hexagonal Laves phase MgIr2, (10-10) surface, 13.4 Å slab
functional: r2SCAN+SOC
DOS within ~0.2 eV of E_F: 0.775 states/eV per atom

MnAsSe, film, in (001) orientation,, ca. 8 Å thick, in the ordered crystal's own setting
functional: PBEsol
DOS within ~0.2 eV of E_F: 0.560 states/eV per atom
spin polarization around the Fermi energy: -21.07 %
largest atomic spin magnetic moment: 2.446 μ_B

Sc4AsS3 (space group I4/mmm), (100) surface, 10.4 Å film
functional: PBEsol
DOS within ~0.2 eV of E_F: 0.579 states/eV per atom

BaZn, film, in (110) orientation,, ~11 Å thick, outermost Ba replaced by Ca
functional: r2SCAN
DOS within ~0.2 eV of E_F: 0.779 states/eV per atom

IrCoCuAl, film, in (110) orientation,, ~8 Å thick, outermost Al replaced by Ni
functional: r2SCAN
DOS within ~0.2 eV of E_F: 0.624 states/eV per atom
spin polarization around the Fermi energy: -46.90 %
largest atomic spin magnetic moment: 2.096 μ_B

Ag3Cu4 (space group I4/mmm, no. 139), (100) surface, 5.7 Å slab
functional: r2SCAN
DOS within ~0.2 eV of E_F: 0.308 states/eV per atom

TiVMo2N4 (space group P3m1, no. 156), (11-20) surface, 5.6 Å slab
functional: r2SCAN+SOC
DOS within ~0.2 eV of E_F: 0.611 states/eV per atom

Ag2Al (space group P21/m), (010) surface, 7.5 Å film
functional: r2SCAN+SOC
DOS within ~0.2 eV of E_F: 0.257 states/eV per atom

V3C (space group Pmmn, no. 59), (100) surface, 8.3 Å slab
functional: r2SCAN
DOS within ~0.2 eV of E_F: 0.695 states/eV per atom
spin polarization around the Fermi energy: -15.26 %

TiTaMoAl (space group P4mm), (110) surface, 9.2 Å film
functional: r2SCAN+SOC
DOS within ~0.2 eV of E_F: 0.752 states/eV per atom

Ru2CoNi2Al5 (space group P4/mmm, no. 123), (110) surface, 4.2 Å slab
functional: PBEsol
remark: doubtful
DOS within ~0.2 eV of E_F: 1.036 states/eV per atom

Nb2Co3Al (space group P63/mmc, no. 194), (10-10) surface, 12.6 Å slab
functional: r2SCAN
DOS within ~0.2 eV of E_F: 1.143 states/eV per atom

Zr6PdSe2, film, in (10-10) orientation,, about 13 Å thick, orientation given in the ordered crystal's axes, with hafnium in place of the outermost zirconium
functional: HSE06
DOS within ~0.2 eV of E_F: 0.645 states/eV per atom

MgAuSb (space group F-43m), (110) surface, 13.7 Å film
functional: HSE06
DOS within ~0.2 eV of E_F: 0.118 states/eV per atom

ScNbGe, film, in (001) orientation,, about 7 Å thick, orientation given in the ordered crystal's axes, with antimony in place of the outermost scandium
functional: HISS+SOC
remark: doubtful
DOS within ~0.2 eV of E_F: 0.279 states/eV per atom

Y4ScSe4 (space group I4/m, no. 87), (110) surface, 6.2 Å slab
functional: vdW-DF-cx
DOS within ~0.2 eV of E_F: 0.899 states/eV per atom

K2VBr6, film, in (111) orientation,, about 12 Å thick, orientation given in the ordered crystal's axes, with silver in place of the outermost potassium
functional: PBEsol
DOS within ~0.2 eV of E_F: 0.661 states/eV per atom
spin polarization around the Fermi energy: 99.98 %
largest atomic spin magnetic moment: 1.046 μ_B

Hf2ZrC2N (space group P-3m1, no. 164), (10-10) surface, 5.6 Å slab
functional: r2SCAN
DOS within ~0.2 eV of E_F: 0.530 states/eV per atom

pentacopper silicide (space group P-62m, no. 189), (10-10) surface, 7.6 Å slab
functional: HSE12s
remark: doubtful
DOS within ~0.2 eV of E_F: 0.293 states/eV per atom

YNbSn (space group P4/nmm, no. 129), (100) surface, 8.3 Å slab
functional: rev-vdW-DF2
remark: doubtful
DOS within ~0.2 eV of E_F: 0.826 states/eV per atom

Ta4Mo3 (space group R-3m, no. 166), (0001) surface, 19.6 Å slab
functional: HSE03
DOS within ~0.2 eV of E_F: 0.691 states/eV per atom

NiSn3 (space group P63/m), (0001) surface, 7.9 Å film
functional: rVV10
remark: doubtful
DOS within ~0.2 eV of E_F: 0.568 states/eV per atom

YZnSn2 (space group P4/nmm, no. 129), (100) surface, 4.3 Å slab
functional: r2SCAN
DOS within ~0.2 eV of E_F: 0.712 states/eV per atom

TaPt2, (001) film, about 10 Å thick, with Ni for the outermost Pt
functional: PBEsol
DOS within ~0.2 eV of E_F: 0.694 states/eV per atom